With r2SCAN meta-GGA, we obtain for an O atom (bonded to 3 Ga; to 3 Ga and 1 Zn without the defect; 1.74 Å from the defect) at interstitial H (charge +1; as a hydroxyl; nearest metals Zn at 2.5 Å, Ga at 2.6 Å, In at 2.6 Å, Ga at 2.8 Å and Ga at 2.8 Å) in amorphous multicomponent oxide with In, Ga and Zn cations in a mole ratio of 1:4:1 (remark: not checked against measurements; a learned potential made the glass; includes a lasting rearrangement of the glass; without the cell's charged background, about 0.2 eV higher per unit of positive charge; with the core hole its sign may differ) an initial-state oxygen 1s core-electron binding energy minus its mean value in the film without defects of -0.09 eV and an O 1s binding energy shift in the initial-state approximation, relative to the same atom without the defect of -0.43 eV.

Calculations on an O atom (bonded to 1 In and 2 Ga; 3.24 Å from the defect) at an O vacancy (charge 0; the missing O was bonded to 2 Ga and 1 Zn; nearest metals Ga at 1.6 Å, Ga at 1.7 Å, Zn at 2.7 Å, Ga at 3.4 Å and Zn at 3.5 Å) in amorphous multicomponent oxide with In, Ga and Zn cations in a mole ratio of 2:3:1 with r2SCAN meta-GGA (remark: not checked against measurements; a learned potential made the glass; with the core hole its sign may differ) yield an initial-state oxygen 1s core-electron binding energy minus its mean value in the film without defects of -0.37 eV and an O 1s binding energy shift in the initial-state approximation, relative to the same atom without the defect of -0.14 eV.

With r2SCAN meta-GGA, we obtain for an O atom (bonded to 2 In and 2 Ga; 3.36 Å from the defect) at an O vacancy holding one H (charge -1; as H on metal; the missing O was bonded to 1 In, 1 Ga and 1 Zn; nearest metals In at 1.7 Å, Ga at 1.8 Å, Ga at 2.7 Å, Ga at 3.1 Å and In at 3.7 Å) in amorphous In-Ga-Zn oxide (In:Ga:Zn = 3:2:1) (remark: not checked against measurements; a learned potential made the glass; metals trap two of the electrons, and in HSE06 such forms are almost never as stable as charge +1; includes a lasting rearrangement of the glass; without the cell's charged background, about 0.2 eV higher per unit of positive charge; with the core hole its sign may differ) an initial-state oxygen 1s core-electron binding energy minus its mean value in the film without defects of 0.07 eV and an O 1s binding energy shift in the initial-state approximation, relative to the same atom without the defect of -0.25 eV.

Calculations on an O atom (bonded to 3 In; 2.97 Å from the defect) at interstitial H (charge -1; as H on metal; nearest metals In at 1.8 Å, Ga at 2.3 Å, In at 2.9 Å, In at 2.9 Å and In at 3.7 Å) in amorphous multicomponent oxide with In, Ga and Zn cations in a mole ratio of 10:1:1 with r2SCAN meta-GGA (remark: not checked against measurements; a learned potential made the glass; usually not the lowest form at this charge; without the cell's charged background, about 0.2 eV higher per unit of positive charge; with the core hole its sign may differ) yield an initial-state oxygen 1s core-electron binding energy minus its mean value in the film without defects of -0.80 eV and an O 1s binding energy shift in the initial-state approximation, relative to the same atom without the defect of -0.23 eV.

Calculations on an O atom (bonded to 2 In and 2 Zn; to 3 In and 1 Zn without the defect; 3.18 Å from the defect) at an O vacancy holding one H (charge -1; as H on metal; the missing O was bonded to 4 Zn; nearest metals Zn at 1.8 Å, Zn at 1.9 Å, Zn at 2.1 Å, Zn at 2.1 Å and Ga at 3.5 Å) in amorphous multicomponent oxide with In, Ga and Zn cations in a mole ratio of 5:1:6 with r2SCAN meta-GGA (remark: not checked against measurements; a learned potential made the glass; it may ionize in a larger cell; metals trap two of the electrons, and in HSE06 such forms are almost never as stable as charge +1; without the cell's charged background, about 0.2 eV higher per unit of positive charge; with the core hole its sign may differ) yield an initial-state oxygen 1s core-electron binding energy minus its mean value in the film without defects of -0.09 eV and an O 1s binding energy shift in the initial-state approximation, relative to the same atom without the defect of 0.28 eV.

Calculations on an O atom (bonded to 2 In and 2 Zn; 3.30 Å from the defect) at an O vacancy (charge 0; the missing O was bonded to 2 In and 2 Zn; nearest metals In at 1.5 Å, Zn at 1.9 Å, Zn at 2.4 Å, In at 2.5 Å and Zn at 2.9 Å) in non-crystalline In-Zn oxide of metal composition In:Zn = 1:2 with r2SCAN meta-GGA (remark: not checked against measurements; a learned potential made the glass; includes a lasting rearrangement of the glass; with the core hole its sign may differ) yield an initial-state oxygen 1s core-electron binding energy minus its mean value in the film without defects of -0.42 eV and an O 1s binding energy shift in the initial-state approximation, relative to the same atom without the defect of -0.27 eV.

Calculations on an O atom (bonded to 3 Ga; 3.23 Å from the defect) at an O vacancy holding one H (charge +1; as H on metal; the missing O was bonded to 1 In and 2 Ga; nearest metals Ga at 1.7 Å, In at 2.2 Å, Ga at 2.8 Å, Ga at 3.0 Å and Ga at 3.3 Å) in amorphous In-Ga oxide (In:Ga = 1:5) with r2SCAN meta-GGA (remark: not checked against measurements; a learned potential made the glass; includes a lasting rearrangement of the glass; without the cell's charged background, about 0.2 eV higher per unit of positive charge; with the core hole its sign may differ) yield an initial-state oxygen 1s core-electron binding energy minus its mean value in the film without defects of -0.27 eV and an O 1s binding energy shift in the initial-state approximation, relative to the same atom without the defect of -0.15 eV.

Calculations on an O atom (bonded to 2 Ga and 2 Zn; 3.46 Å from the defect) at interstitial H (charge +1; as a hydroxyl; nearest metals Ga at 2.4 Å, Zn at 2.6 Å, Zn at 2.6 Å, Ga at 2.8 Å and Zn at 3.1 Å) in amorphous multicomponent oxide with In, Ga and Zn cations in a mole ratio of 1:3:6 with r2SCAN meta-GGA (remark: not checked against measurements; a learned potential made the glass; without the cell's charged background, about 0.2 eV higher per unit of positive charge; with the core hole its sign may differ) yield an initial-state oxygen 1s core-electron binding energy minus its mean value in the film without defects of 0.46 eV and an O 1s binding energy shift in the initial-state approximation, relative to the same atom without the defect of -0.03 eV.

Calculations on an O atom (bonded to 3 In and 1 Ga; to 2 In and 2 Ga without the defect; 3.52 Å from the defect) at an O vacancy (charge +2; the missing O was bonded to 2 In and 2 Ga; nearest metals Ga at 2.3 Å, In at 2.3 Å, Ga at 2.4 Å, In at 2.6 Å and Ga at 3.4 Å) in amorphous In-Ga oxide (In:Ga = 3:1) with r2SCAN meta-GGA (remark: not checked against measurements; a learned potential made the glass; includes a lasting rearrangement of the glass; without the cell's charged background, about 0.2 eV higher per unit of positive charge; with the core hole its sign may differ) yield an initial-state oxygen 1s core-electron binding energy minus its mean value in the film without defects of 0.24 eV and an O 1s binding energy shift in the initial-state approximation, relative to the same atom without the defect of -0.01 eV.

Calculations on an O atom (bonded to 3 Ga; 2.89 Å from the defect) (the lower in shift of 2 such) at an O vacancy holding one H (charge +1; as H on metal; the missing O was bonded to 3 Ga; nearest metals Ga at 1.7 Å, Ga at 1.9 Å, Ga at 2.8 Å, Ga at 2.9 Å and Ga at 3.2 Å) in glassy Ga₂O₃ with r2SCAN meta-GGA (remark: not checked against measurements; a learned potential made the glass; without the cell's charged background, about 0.2 eV higher per unit of positive charge; with the core hole its sign may differ) yield an initial-state oxygen 1s core-electron binding energy minus its mean value in the film without defects of 0.01 eV and an O 1s binding energy shift in the initial-state approximation, relative to the same atom without the defect of 0.11 eV.

Calculations on an O atom (bonded to 3 In and 1 Zn; 2.73 Å from the defect) at an O vacancy holding one H (charge +1; as H on metal; the missing O was bonded to 3 In and 1 Zn; nearest metals In at 2.2 Å, In at 2.3 Å, Zn at 2.5 Å, In at 2.6 Å and Ga at 3.3 Å) in amorphous multicomponent oxide with In, Ga and Zn cations in a mole ratio of 4:1:1 with r2SCAN meta-GGA (remark: not checked against measurements; a learned potential made the glass; without the cell's charged background, about 0.2 eV higher per unit of positive charge; with the core hole its sign may differ) yield an initial-state oxygen 1s core-electron binding energy minus its mean value in the film without defects of 0.41 eV and an O 1s binding energy shift in the initial-state approximation, relative to the same atom without the defect of 0.06 eV.

With r2SCAN meta-GGA, we obtain for an O atom (bonded to 1 In and 3 Zn; 2.96 Å from the defect) at an O vacancy (charge +2; the missing O was bonded to 2 In and 1 Ga; nearest metals In at 2.3 Å, In at 2.3 Å, Ga at 3.2 Å, Ga at 3.3 Å and Ga at 3.3 Å) in amorphous multicomponent oxide with In, Ga and Zn cations in a mole ratio of 1:1:2 (remark: not checked against measurements; a learned potential made the glass; includes a lasting rearrangement of the glass; without the cell's charged background, about 0.2 eV higher per unit of positive charge; with the core hole its sign may differ) an initial-state oxygen 1s core-electron binding energy minus its mean value in the film without defects of 0.25 eV and an O 1s binding energy shift in the initial-state approximation, relative to the same atom without the defect of 0.05 eV.

Calculations on an O atom (bonded to 2 Ga and 1 Zn; 3.30 Å from the defect) at an O vacancy (charge 0; the missing O was bonded to 3 Ga and 1 Zn; nearest metals Ga at 1.6 Å, Ga at 1.8 Å, Ga at 2.1 Å, Zn at 2.7 Å and Ga at 3.5 Å) in amorphous Ga-Zn oxide (Ga:Zn = 5:1) with r2SCAN meta-GGA (remark: not checked against measurements; a learned potential made the glass; with the core hole its sign may differ) yield an initial-state oxygen 1s core-electron binding energy minus its mean value in the film without defects of -0.39 eV and an O 1s binding energy shift in the initial-state approximation, relative to the same atom without the defect of -0.26 eV.

Calculations on an O atom (bonded to 2 Ga; to 2 Ga and 1 Zn without the defect; 3.51 Å from the defect) at an O vacancy (charge +2; the missing O was bonded to 1 In, 1 Ga and 2 Zn; nearest metals Zn at 1.5 Å, Ga at 2.3 Å, In at 2.4 Å, Ga at 3.2 Å and Zn at 3.3 Å) in amorphous InGaZnO4 of low density (5.53 g/cm³) with r2SCAN meta-GGA (remark: not checked against measurements; a learned potential made the glass; without the cell's charged background, about 0.2 eV higher per unit of positive charge; with the core hole its sign may differ) yield an initial-state oxygen 1s core-electron binding energy minus its mean value in the film without defects of -0.54 eV and an O 1s binding energy shift in the initial-state approximation, relative to the same atom without the defect of -0.54 eV.

With r2SCAN meta-GGA, we obtain for an O atom (bonded to 3 In and 1 Zn; to 2 In and 2 Zn without the defect; 3.10 Å from the defect) at interstitial H (charge -1; as H on metal; nearest metals Zn at 1.7 Å, In at 1.9 Å, Zn at 2.9 Å, Zn at 3.4 Å and Ga at 3.5 Å) in amorphous multicomponent oxide with In, Ga and Zn cations in a mole ratio of 2:1:3 (remark: not checked against measurements; a learned potential made the glass; usually not the lowest form at this charge; includes a lasting rearrangement of the glass; without the cell's charged background, about 0.2 eV higher per unit of positive charge; with the core hole its sign may differ) an initial-state oxygen 1s core-electron binding energy minus its mean value in the film without defects of -0.47 eV and an O 1s binding energy shift in the initial-state approximation, relative to the same atom without the defect of -0.11 eV.

Calculations on an O atom (bonded to 4 In; 2.61 Å from the defect) at two interstitial H from a split H2 (charge 0; as one H on metal and a hydroxyl; the metals nearest to either H are In at 1.8 Å, Ga at 2.6 Å, In at 2.7 Å, In at 2.7 Å and In at 2.8 Å) in amorphous In-Ga oxide (In:Ga = 2:1) with r2SCAN meta-GGA (remark: not checked against measurements; a learned potential made the glass; with the core hole its sign may differ) yield an initial-state oxygen 1s core-electron binding energy minus its mean value in the film without defects of 0.25 eV and an O 1s binding energy shift in the initial-state approximation, relative to the same atom without the defect of 0.29 eV.

With r2SCAN meta-GGA, we obtain for an O atom (bonded to 2 Ga and 1 Zn; 3.35 Å from the defect) at an O vacancy holding one H (charge -1; as H on metal; the missing O was bonded to 1 Ga and 2 Zn; nearest metals Ga at 1.6 Å, Zn at 1.7 Å, Zn at 2.3 Å, Zn at 3.1 Å and Zn at 3.2 Å) in amorphous multicomponent oxide with In, Ga and Zn cations in a mole ratio of 1:1:4 (remark: not checked against measurements; a learned potential made the glass; metals trap two of the electrons, and in HSE06 such forms are almost never as stable as charge +1; without the cell's charged background, about 0.2 eV higher per unit of positive charge; with the core hole its sign may differ) an initial-state oxygen 1s core-electron binding energy minus its mean value in the film without defects of 0.14 eV and an O 1s binding energy shift in the initial-state approximation, relative to the same atom without the defect of -0.20 eV.

With r2SCAN meta-GGA, we obtain for an O atom (bonded to 2 In, 1 Ga and 1 Zn; 3.08 Å from the defect) at an O vacancy (charge 0; the missing O was bonded to 1 In, 1 Ga and 2 Zn; nearest metals Ga at 1.5 Å, Zn at 1.7 Å, Zn at 2.1 Å, In at 2.4 Å and Zn at 3.4 Å) in amorphous multicomponent oxide with In, Ga and Zn cations in a mole ratio of 4:2:3 (remark: not checked against measurements; a learned potential made the glass; with the core hole its sign may differ) an initial-state oxygen 1s core-electron binding energy minus its mean value in the film without defects of 0.07 eV and an O 1s binding energy shift in the initial-state approximation, relative to the same atom without the defect of -0.13 eV.

With r2SCAN meta-GGA, we obtain for an O atom (bonded to 1 Ga and 3 Zn; 3.80 Å from the defect) at an O vacancy (charge +2; the missing O was bonded to 1 Ga and 2 Zn; nearest metals Zn at 2.2 Å, Zn at 2.3 Å, Ga at 2.7 Å, Ga at 3.1 Å and Zn at 3.3 Å) in amorphous Ga-Zn oxide (Ga:Zn = 1:5) (remark: not checked against measurements; a learned potential made the glass; includes a lasting rearrangement of the glass; without the cell's charged background, about 0.2 eV higher per unit of positive charge; with the core hole its sign may differ) an initial-state oxygen 1s core-electron binding energy minus its mean value in the film without defects of 0.25 eV and an O 1s binding energy shift in the initial-state approximation, relative to the same atom without the defect of -0.07 eV.

Calculations on an O atom (bonded to 1 In and 3 Zn; 3.03 Å from the defect) at an O vacancy holding one H (charge -1; as H on metal; the missing O was bonded to 1 In and 3 Zn; nearest metals Zn at 1.5 Å, Zn at 1.9 Å, In at 2.2 Å, Zn at 2.7 Å and Zn at 2.9 Å) in non-crystalline In-Zn oxide of metal composition In:Zn = 1:3 with r2SCAN meta-GGA (remark: not checked against measurements; a learned potential made the glass; it may ionize in a larger cell; metals trap two of the electrons, and in HSE06 such forms are almost never as stable as charge +1; without the cell's charged background, about 0.2 eV higher per unit of positive charge; with the core hole its sign may differ) yield an initial-state oxygen 1s core-electron binding energy minus its mean value in the film without defects of -0.05 eV and an O 1s binding energy shift in the initial-state approximation, relative to the same atom without the defect of -0.30 eV.

Calculations on an O atom (bonded to 4 In and 1 Zn; 3.06 Å from the defect) at interstitial H (charge -1; as H on metal; nearest metals In at 1.9 Å, In at 1.9 Å, In at 2.5 Å, In at 3.1 Å and In at 3.4 Å) in non-crystalline In-Zn oxide of metal composition In:Zn = 2:1 with r2SCAN meta-GGA (remark: not checked against measurements; a learned potential made the glass; the structure isn't a minimum in HSE06; usually not the lowest form at this charge; includes a lasting rearrangement of the glass; without the cell's charged background, about 0.2 eV higher per unit of positive charge; with the core hole its sign may differ) yield an initial-state oxygen 1s core-electron binding energy minus its mean value in the film without defects of 0.19 eV and an O 1s binding energy shift in the initial-state approximation, relative to the same atom without the defect of 0.12 eV.

With r2SCAN meta-GGA, we obtain for an O atom (bonded to 4 In; 3.42 Å from the defect) at an O vacancy with one H 3.7 Å away (charge -1; as H on metal; the missing O was bonded to 3 In; the metals nearest to the vacant site are In at 1.9 Å, In at 2.0 Å, In at 2.4 Å, In at 2.7 Å and Zn at 4.0 Å) in amorphous In-Zn oxide (In:Zn = 5:1) (remark: not checked against measurements; a learned potential made the glass; the structure isn't a minimum in HSE06; it may ionize in a larger cell; metals trap two of the electrons, and in HSE06 such forms are almost never as stable as charge +1; without the cell's charged background, about 0.2 eV higher per unit of positive charge; with the core hole its sign may differ) an initial-state oxygen 1s core-electron binding energy minus its mean value in the film without defects of 0.30 eV and an O 1s binding energy shift in the initial-state approximation, relative to the same atom without the defect of -0.15 eV.

With r2SCAN meta-GGA, we obtain for an O atom (bonded to 1 Ga and 3 Zn; 3.98 Å from the defect) at an O vacancy (charge 0; the missing O was bonded to 1 Ga and 2 Zn; nearest metals Ga at 1.5 Å, Zn at 1.8 Å, Zn at 2.1 Å, Ga at 2.8 Å and Ga at 3.3 Å) in non-crystalline Ga-Zn oxide of metal composition Ga:Zn = 1:1 (remark: not checked against measurements; a learned potential made the glass; with the core hole its sign may differ) an initial-state oxygen 1s core-electron binding energy minus its mean value in the film without defects of -0.12 eV and an O 1s binding energy shift in the initial-state approximation, relative to the same atom without the defect of -0.04 eV.

Calculations on an O atom (bonded to 2 In and 1 Ga; 3.19 Å from the defect) at an O vacancy (charge 0; the missing O was bonded to 3 In and 1 Ga; nearest metals In at 1.7 Å, Ga at 2.1 Å, In at 2.3 Å, In at 2.4 Å and Ga at 3.0 Å) in non-crystalline In-Ga oxide of metal composition In:Ga = 1:2 with r2SCAN meta-GGA (remark: not checked against measurements; a learned potential made the glass; with the core hole its sign may differ) yield an initial-state oxygen 1s core-electron binding energy minus its mean value in the film without defects of 0.07 eV and an O 1s binding energy shift in the initial-state approximation, relative to the same atom without the defect of 0.12 eV.

Calculations on an O atom (bonded to 4 In; 3.84 Å from the defect) at an O vacancy holding one H (charge -1; as H on metal; the missing O was bonded to 3 In; nearest metals In at 1.7 Å, In at 1.9 Å, In at 2.2 Å, In at 3.3 Å and In at 3.7 Å) in glassy In₂O₃ with r2SCAN meta-GGA (remark: not checked against measurements; a learned potential made the glass; the structure isn't a minimum in HSE06; it may ionize in a larger cell; metals trap two of the electrons, and in HSE06 such forms are almost never as stable as charge +1; without the cell's charged background, about 0.2 eV higher per unit of positive charge; with the core hole its sign may differ) yield an initial-state oxygen 1s core-electron binding energy minus its mean value in the film without defects of -0.12 eV and an O 1s binding energy shift in the initial-state approximation, relative to the same atom without the defect of -0.01 eV.

With r2SCAN meta-GGA, we obtain for an O atom (bonded to 1 In and 3 Ga; 3.14 Å from the defect) at two interstitial H from a split H2 (charge 0; as one H on metal and a hydroxyl; the metals nearest to either H are In at 1.7 Å, Zn at 2.5 Å, Ga at 2.6 Å, In at 2.6 Å and Ga at 3.0 Å) in amorphous In-Ga-Zn oxide (In:Ga:Zn = 2:1:1) (remark: not checked against measurements; a learned potential made the glass; the structure isn't a minimum in HSE06; with the core hole its sign may differ) an initial-state oxygen 1s core-electron binding energy minus its mean value in the film without defects of -0.09 eV and an O 1s binding energy shift in the initial-state approximation, relative to the same atom without the defect of -0.13 eV.

With r2SCAN meta-GGA, we obtain for an O atom (bonded to 1 Ga and 3 Zn; 3.39 Å from the defect) at an O vacancy (charge +2; the missing O was bonded to 2 Ga and 2 Zn; nearest metals Ga at 2.1 Å, Zn at 2.2 Å, Zn at 2.5 Å, Ga at 2.6 Å and Ga at 3.4 Å) in amorphous multicomponent oxide with In, Ga and Zn cations in a mole ratio of 1:2:1 (remark: not checked against measurements; a learned potential made the glass; without the cell's charged background, about 0.2 eV higher per unit of positive charge; with the core hole its sign may differ) an initial-state oxygen 1s core-electron binding energy minus its mean value in the film without defects of 1.07 eV and an O 1s binding energy shift in the initial-state approximation, relative to the same atom without the defect of 0.04 eV.

With r2SCAN meta-GGA, we obtain for an O atom (bonded to 1 Ga and 3 Zn; 2.48 Å from the defect) at an O vacancy (charge 0; the missing O was bonded to 1 Ga and 2 Zn; nearest metals Zn at 1.3 Å, Ga at 1.6 Å, Zn at 2.2 Å, Zn at 3.4 Å and Ga at 3.4 Å) in non-crystalline Ga-Zn oxide of metal composition Ga:Zn = 1:2 (remark: not checked against measurements; a learned potential made the glass; with the core hole its sign may differ) an initial-state oxygen 1s core-electron binding energy minus its mean value in the film without defects of 0.09 eV and an O 1s binding energy shift in the initial-state approximation, relative to the same atom without the defect of 0.43 eV.

Calculations on an O atom (bonded to 3 In; 2.91 Å from the defect) at interstitial H (charge +1; as a hydroxyl; nearest metals In at 2.6 Å, Zn at 2.6 Å, In at 2.6 Å, In at 2.7 Å and In at 3.2 Å) in non-crystalline In-Zn oxide of metal composition In:Zn = 1:1 with r2SCAN meta-GGA (remark: not checked against measurements; a learned potential made the glass; without the cell's charged background, about 0.2 eV higher per unit of positive charge; with the core hole its sign may differ) yield an initial-state oxygen 1s core-electron binding energy minus its mean value in the film without defects of -0.21 eV and an O 1s binding energy shift in the initial-state approximation, relative to the same atom without the defect of -0.22 eV.

Calculations on an O atom (bonded to 3 In; 3.20 Å from the defect) at interstitial H (charge +1; as a hydroxyl; nearest metals In at 2.6 Å, In at 2.6 Å, In at 2.7 Å, In at 2.7 Å and In at 2.8 Å) in amorphous multicomponent oxide with In, Ga and Zn cations in a mole ratio of 5:1:3 with r2SCAN meta-GGA (remark: not checked against measurements; a learned potential made the glass; without the cell's charged background, about 0.2 eV higher per unit of positive charge; with the core hole its sign may differ) yield an initial-state oxygen 1s core-electron binding energy minus its mean value in the film without defects of -0.23 eV and an O 1s binding energy shift in the initial-state approximation, relative to the same atom without the defect of 0.12 eV.

With r2SCAN meta-GGA, we obtain for an O atom (bonded to 2 Ga and 1 Zn; 3.14 Å from the defect) at an O vacancy holding one H (charge -1; as H on metal; the missing O was bonded to 2 Ga and 1 Zn; nearest metals Ga at 1.6 Å, Zn at 1.8 Å, Ga at 3.1 Å, Zn at 3.4 Å and Ga at 3.5 Å) in non-crystalline Ga-Zn oxide of metal composition Ga:Zn = 2:1 (remark: not checked against measurements; a learned potential made the glass; metals trap two of the electrons; without the cell's charged background, about 0.2 eV higher per unit of positive charge; with the core hole its sign may differ) an initial-state oxygen 1s core-electron binding energy minus its mean value in the film without defects of -0.31 eV and an O 1s binding energy shift in the initial-state approximation, relative to the same atom without the defect of -0.41 eV.

With r2SCAN meta-GGA, we obtain for an O atom (bonded to 2 In and 1 Ga; 3.55 Å from the defect) at an O vacancy with one H 4.0 Å away (charge -1; as H on metal; the missing O was bonded to 2 In and 2 Zn; the metals nearest to the vacant site are Ga at 1.6 Å, In at 1.6 Å, Zn at 2.1 Å, Ga at 3.2 Å and Zn at 3.4 Å) in amorphous multicomponent oxide with In, Ga and Zn cations in a mole ratio of 3:1:1 (remark: not checked against measurements; a learned potential made the glass; it may ionize in a larger cell; metals trap two of the electrons, and in HSE06 such forms are almost never as stable as charge +1; without the cell's charged background, about 0.2 eV higher per unit of positive charge; with the core hole its sign may differ) an initial-state oxygen 1s core-electron binding energy minus its mean value in the film without defects of 0.20 eV and an O 1s binding energy shift in the initial-state approximation, relative to the same atom without the defect of -0.06 eV.